DFT results

According to r2SCAN+rVV10 on rescaled rev-vdW-DF2 geometries, atomic oxygen occupying a subsurface interstice of aluminum/iridium-terminated IrAl(110) (the most weakly bound atom of an adsorbed layer of 5.9 O atoms/nm² (3 per cell), with the others left on the surface, most stable site 2.15 to 4.3 Å deep) (remark: the same calculation in rev-vdW-DF2 missed its lab check on pure metals; a whole plane shifted sideways, so it may depend on the slab's size) has a relative energy (on-surface oxygen taken as zero) of 4.04 eV.
According to BEEF-vdW on rescaled rev-vdW-DF2 geometries, subsurface O_i below the stepped Ir(211) surface (the most weakly bound atom of an adsorbed layer of 9.6 O atoms/nm² (7 per cell), with the others left on the surface, most stable site 2.15 to 4.3 Å deep) (remark: the same calculation in rev-vdW-DF2 missed its lab check on pure metals) has a relative energy (on-surface oxygen taken as zero) of 2.88 eV.
According to BEEF-vdW on rescaled rev-vdW-DF2 geometries, atomic oxygen occupying a subsurface interstice of aluminum/scandium-terminated Al<sub>3</sub>Sc(111) (the most weakly bound atom of an adsorbed layer of 10.3 O atoms/nm² (9 per cell), with the others left on the surface, most stable site up to 2.15 Å deep) (remark: the same calculation in rev-vdW-DF2 missed its lab check on pure metals; the layer reconstructs the surface, and other reconstructions may be lower) has a relative energy (on-surface oxygen taken as zero) of -0.18 eV.